Simulation summary

crystal	space group	functional	calculated VBM–CBM gap [eV]
WPBi	#31	PBEsol	0.00